First-principles data

Within HSE06@PBE, Ba3SnI8 in P3m1 is found to have a calculated band gap Eg of 2.27 eV.

Within DFT (LDA), MoReSe4 in R3m is found to have a calculated band gap Eg of 0.00 eV.

BiScO3 in R3m (on the lattice of BiRuO3) was studied in TPSS, where its calculated band gap Eg equals 2.68 eV.

In experiments on unstrained SiC (4H, P63mc), the band gap is 3.26 eV (300 K). Within PBE0@PBE, 14H-silicon carbide (+1.6% biaxial strain parallel to (0001), zero out-of-plane strain) is found to have a calculated band gap Eg of 3.27 eV.

Experiment gives GaP0.8As0.2 (alloy, F-43m) a band gap of 2.06 eV (polycrystal, indirect, photovoltaic and luminescence). Ga5P4As in Imm2 was studied in HSE06@PBE, where its calculated band gap Eg equals 2.08 eV.

Zr2NbV2Re in C2/m (+3% (010) biaxial strain) was studied in optB86b-vdW, where its calculated band gap Eg equals 0.00 eV.

Within hybrid DFT (HSE06), InYbAl2O6 in P-3m1 (10 GPa) (remark: 4f levels left out) is found to have a calculated band gap Eg of 4.73 eV.

Within DFT (PBE), Hf3ZrC4 in Cmmm (+3% uniaxial strain along [100]) is found to have a calculated band gap Eg of 0.00 eV.